Computed values

According to r²SCAN+rVV10, the etch reaction BaF2(s) + 2 HCOOH(g) → Ba(HCOO)2(g) + 2 HF(g) of BaF2 (bulk) [Fm-3m] has an overall ΔE per removed atom of 3.64 eV.
At the B3LYP-D4/C-PCM with 12 explicit outer waters level, the dication [Sn(NH3)(H2O)4]²⁺ in water (roughly square pyramidal, singlet) shows a mean length of the Sn–ammine bonds of 2.307 Å, a mean tin–oxygen distance for inner-sphere water ligands of 2.528 Å, a count of donated hydrogen bonds to outer-sphere water of 6 and a number of H-bonds accepted by the solute from the outer waters of 2.
At the r²SCAN on r²SCAN+rVV10 geometries level, a vacuum-separated HfO2 (100) slab containing 6 cation planes and constructed from the antipolar orthorhombic structure (space group Pbca) (indexed on a 10.0 × 5.2 × 5.0 Å cell, with 2 NH3 taken up on each face per 26 Å² cell) (remark: not checked against measurements) shows a surface formation energy (mean of both faces, relative to the crystal and free NH3 at 0 K) of 0.55 J/m^2 and an energy measured from the monoclinic (P21/c) bulk and a reservoir of free NH3 at 0 K of 193.4 meV per cation.
At the DFT-r2SCAN level, an O atom (bonded to 2 In and 1 Zn; to 3 In and 1 Zn without the defect; 3.45 Å from the defect) at an O vacancy holding two H (charge +2; as one H on metal and a hydroxyl; the missing O was bonded to 4 In; nearest metals In at 1.9 Å, In at 2.4 Å, In at 2.5 Å, In at 2.9 Å and Zn at 3.5 Å) in amorphous InZnO_x (In/Zn = 2/1) (remark: not checked against measurements; a learned potential made the glass; without the cell's charged background, about 0.2 eV higher per unit of positive charge; with the core hole its sign may differ) shows an initial-state O 1s core-level binding energy shift relative to the O average in the defect-free film of 0.09 eV and an O 1s binding energy shift in the initial-state approximation, relative to the same atom without the defect of 0.18 eV.
According to harmonic transition-state theory on r²SCAN+rVV10//rev-vdW-DF2, the reaction HfCpCl* → Hf(Cp)* + Cl* on Si-terminated HfSi(210) (axes b < c < a) (remark: the same calculation in rev-vdW-DF2 missed its lab check on barriers; a lower minimum than the products' lies just after the saddle) has a log10 of the backward rate constant in site⁻¹ s⁻¹ at 300 °C and unit coverages of 9.9.
At the DFT-PBEsol level, rhombohedral Ga2O3 [R-3c] (corundum-type structure, in shear on (0001) along [-1100], other stresses relaxed) (remark: past the first instability in r2SCAN) shows a τ_true(γ = 17.5%) of 11.8 GPa, a τ_true(γ = 21%) of 12.7 GPa, a τ_true(γ = 24.5%) of 12.5 GPa and a τ_true(γ = 28%) of 10.3 GPa.
At the HISS level, S substituting for O near the interface of amorphous HfO2 on single-layer MoS2 (0.9 Å into the amorphous HfO2 from interface 2, at a site bonded to 3 Hf, Fermi level at the VBM of monolayer MoS2, against orthorhombic S8 and O2 molecules) (remark: one site in one model; includes a wider rearrangement of the stack; not checked against measurements) shows an E_form(q = +1) of 1.65 eV.
At the DFT-r2SCAN level, an extra W atom in organosilicate glass (SiCOH) with CH2 as a quarter of its bridges (charge +1, Fermi level at mid-gap, mean over cells' lowest sites) (remark: not checked against measurements; the glass is a bond-switching model) shows an insertion energy relative to bulk W of 5.68 eV and an E_sol (ref. free W atom) of -2.25 eV.